Within ωB97M-V//ωB97X-D3(BJ), gas-phase Mn(CO)4⁺ production via e⁻ + Mn(CF3)(CO)4 → Mn(CO)4⁺ + CF3 + 2e⁻ (remark: not checked against measurements; a ground state's spin is unsure) is found to have a thermochemical threshold Eth(0 K) of 9.46 eV.
the gas-phase dissociative ionization e⁻ + BMe2(dmp) → BMe2 + dmp⁺ (rearranged) + 2 e⁻ (dmp: 3-dimethylaminopropyl) was studied in PBE0-D3(BJ)//ωB97X-D3(BJ) (remark: not checked against measurements), where its thermochemical threshold Eth(0 K) equals 9.77 eV.
the gas-phase dissociative ionization e⁻ + Pd(OH)(dmap) → Pd(dmap)⁺ + OH + 2 e⁻ (dmap: 1-dimethylamino-2-propoxo) was studied in ωB97M-V//ωB97X-D3(BJ) (remark: not checked against measurements), where its thermochemical threshold Eth(0 K) equals 9.68 eV.
the gas-phase dissociative electron attachment e⁻ + Zn(dmp)2 → Zn(dmp) + dmp⁻ (dmp: 3-dimethylaminopropyl) was studied in r2SCAN-D4//ωB97X-D3(BJ) (remark: not checked against measurements), where its thermochemical threshold Eth(0 K) equals 3.21 eV.
Within PBE0-D3(BJ)//ωB97X-D3(BJ), the gas-phase dissociative electron attachment e⁻ + Y(NEtMe)2(OH) → Y(NEtMe)2 + OH⁻ (remark: not checked against measurements) is found to have a thermochemical threshold Eth(0 K) of 3.63 eV.
Within CCSD(T)//ωB97X-D3(BJ), the gas-phase dissociative electron attachment e⁻ + Si(NH2)(OMe)3 → Si(NH2)(OMe)2⁻ + OCH3 (remark: not checked against measurements) is found to have a thermochemical threshold Eth(0 K) of 4.14 eV.
the gas-phase dissociative ionization e⁻ + Hf(NiPr2)(OMe)3 → Hf(NiPr2)(OMe)2 + OCH3⁺ (rearranged) + 2 e⁻ was studied in ωB97M-V//ωB97X-D3(BJ) (remark: not checked against measurements), where its thermochemical threshold Eth(0 K) equals 12.33 eV.
Within r2SCAN-D4//ωB97X-D3(BJ), the gas-phase dissociative ionization e⁻ + P(NEtMe)2(OH) → P(NEtMe)2 + OH⁺ + 2 e⁻ (remark: not checked against measurements) is found to have a thermochemical threshold Eth(0 K) of 16.93 eV.
dissociative electron capture by gaseous Ni(C2H4)(CO)2 to form the Ni(CO)2⁻ anion and neutral C2H4 was studied in CCSD(T)//ωB97X-D3(BJ) (remark: not checked against measurements; some of this molecule's thresholds have a large triples correction; spin-contaminated), where its thermochemical threshold Eth(0 K) equals 1.11 eV.
Within CCSD(T)//ωB97X-D3(BJ), the gas-phase dissociative electron attachment e⁻ + NbCl5(OH2) → NbCl5⁻ + H2O (remark: not checked against measurements) is found to have a thermochemical threshold Eth(0 K) of -2.58 eV.
Within r2SCAN-D4//ωB97X-D3(BJ), the gas-phase dissociative ionization e⁻ + YCl3(PMe3) → YCl2(PMe3) + Cl⁺ + 2 e⁻ (remark: not checked against measurements) is found to have a thermochemical threshold Eth(0 K) of 18.78 eV.
Within r2SCAN-D4//ωB97X-D3(BJ), the gas-phase dissociative electron attachment e⁻ + Hf(NHMe)(NMe2)3 → Hf(NMe2)3⁻ + NHMe (remark: not checked against measurements) is found to have a thermochemical threshold Eth(0 K) of 3.97 eV.
Within CCSD(T)//ωB97X-D3(BJ), the formation of the CO⁺/W(CO)2(NH3)⁻ ion pair in electron collisions with free W(CO)3(NH3) molecules (remark: not checked against measurements) is found to have a thermochemical threshold Eth(0 K) of 15.87 eV.
the gas-phase ion-pair formation e⁻ + Zr(NMe2)(OH)2 → Zr(OH)2⁻ + NMe2⁺ (rearranged) + e⁻ was studied in ωB97M-V//ωB97X-D3(BJ) (remark: not checked against measurements), where its thermochemical threshold Eth(0 K) equals 9.15 eV.
Within B2GP-PLYP-D3(BJ)//ωB97X-D3(BJ), the gas-phase dissociative electron attachment e⁻ + P(NEtMe)2(OH) → P(NEtMe)(OH)⁻ + NEtMe (remark: not checked against measurements) is found to have a thermochemical threshold Eth(0 K) of 2.54 eV.
Within r2SCAN-D4//ωB97X-D3(BJ), the gas-phase ion-pair formation e⁻ + CrCp(CO)2(NO) → CrCp(CO)(NO)⁻ + CO⁺ + e⁻ (remark: not checked against measurements; the double hybrid and the other functionals disagree) is found to have a thermochemical threshold Eth(0 K) of 14.46 eV.
the gas-phase dissociative ionization e⁻ + La(OH)(OiPr)2 → La(OiPr)2⁺ + OH + 2 e⁻ was studied in ωB97M-V//ωB97X-D3(BJ) (remark: not checked against measurements), where its thermochemical threshold Eth(0 K) equals 9.83 eV.
the gas-phase dissociative ionization e⁻ + RhCp(vtms)(CO) → RhCp(CO)⁺ + SiMe3(vinyl) + 2 e⁻ (vtms: vinyltrimethylsilane) was studied in PBE0-D3(BJ)//ωB97X-D3(BJ) (remark: not checked against measurements), where its thermochemical threshold Eth(0 K) equals 8.89 eV.
Within r2SCAN-D4//ωB97X-D3(BJ), the gas-phase ion-pair formation e⁻ + Y(OH)(OiPr)2 → Y(OH)(OiPr)⁺ + OiPr⁻ + e⁻ (remark: not checked against measurements) is found to have a thermochemical threshold Eth(0 K) of 8.35 eV.
the gas-phase dissociative electron attachment e⁻ + GeMe3(NiPr2) → GeMe2(NiPr2) + CH3⁻ was studied in PBE0-D3(BJ)//ωB97X-D3(BJ) (remark: not checked against measurements), where its thermochemical threshold Eth(0 K) equals 3.23 eV.
Within r2SCAN-D4//ωB97X-D3(BJ), the gas-phase dissociative electron attachment e⁻ + TaO(OH)(OtBu)2 → TaO(OtBu)2 + OH⁻ (remark: not checked against measurements) is found to have a thermochemical threshold Eth(0 K) of 3.82 eV.
Within r2SCAN-D4//ωB97X-D3(BJ), the gas-phase ion-pair formation e⁻ + Ti(NMe2)(OH)3 → Ti(OH)3⁻ + NMe2⁺ (rearranged) + e⁻ (remark: not checked against measurements) is found to have a thermochemical threshold Eth(0 K) of 8.96 eV.
the gas-phase ion-pair formation e⁻ + MoCl(NMe2) → MoCl⁻ + NMe2⁺ (rearranged) + e⁻ was studied in ωB97M-V//ωB97X-D3(BJ) (remark: not checked against measurements; a ground state's spin is unsure), where its thermochemical threshold Eth(0 K) equals 7.56 eV.
the gas-phase ion-pair formation e⁻ + CoCp(CO)(OH2) → CoCp(CO)⁻ + H2O⁺ + e⁻ was studied in ωB97M-V//ωB97X-D3(BJ) (remark: not checked against measurements; a ground state's spin is unsure; spin-contaminated), where its thermochemical threshold Eth(0 K) equals 11.96 eV.
the gas-phase dissociative electron attachment e⁻ + AsMe2(OSiMe3) → AsMe(OSiMe3) + CH3⁻ was studied in r2SCAN-D4//ωB97X-D3(BJ) (remark: not checked against measurements), where its thermochemical threshold Eth(0 K) equals 2.62 eV.
the gas-phase dissociative ionization e⁻ + Cu(acac)(C2Me2) → Cu(acac)⁺ + MeC≡CMe + 2 e⁻ (C2Me2: 2-butyne, acac: acetylacetonato) was studied in r2SCAN-D4//ωB97X-D3(BJ) (remark: not checked against measurements; the double hybrid and the other functionals disagree), where its thermochemical threshold Eth(0 K) equals 9.29 eV.
the gas-phase dissociative ionization e⁻ + InMe2(dmp) → InMe(dmp)⁺ + CH3 + 2 e⁻ (dmp: 3-dimethylaminopropyl) was studied in CCSD(T)//ωB97X-D3(BJ) (remark: not checked against measurements), where its thermochemical threshold Eth(0 K) equals 7.75 eV.
the gas-phase dissociative ionization e⁻ + CoCp(CO)(SMe2) → Co(CO)(SMe2) + Cp⁺ + 2 e⁻ was studied in r2SCAN-D4//ωB97X-D3(BJ) (remark: not checked against measurements; the double hybrid and the other functionals disagree; a ground state's spin is unsure), where its thermochemical threshold Eth(0 K) equals 11.58 eV.
Within B2GP-PLYP-D3(BJ)//ωB97X-D3(BJ), the gas-phase ion-pair formation e⁻ + SiH(NMe2)2 → SiH(NMe2)⁻ + NMe2⁺ (rearranged) + e⁻ (remark: not checked against measurements) is found to have a thermochemical threshold Eth(0 K) of 7.95 eV.
Within ωB97M-V//ωB97X-D3(BJ), the gas-phase dissociative electron attachment e⁻ + SbMe2(NHtBu) → SbMe(NHtBu) + CH3⁻ (remark: not checked against measurements) is found to have a thermochemical threshold Eth(0 K) of 2.39 eV.
the gas-phase ion-pair formation e⁻ + Co(acac)(CO) → Co(acac)⁻ + CO⁺ + e⁻ (acac: acetylacetonato) was studied in r2SCAN-D4//ωB97X-D3(BJ) (remark: not checked against measurements), where its thermochemical threshold Eth(0 K) equals 15.58 eV.
Within B2GP-PLYP-D3(BJ)//ωB97X-D3(BJ), the gas-phase dissociative electron attachment e⁻ + NbCl5(NCMe) → NbCl4(NCMe) + Cl⁻ (NCMe: acetonitrile) (remark: not checked against measurements) is found to have a thermochemical threshold Eth(0 K) of -0.52 eV.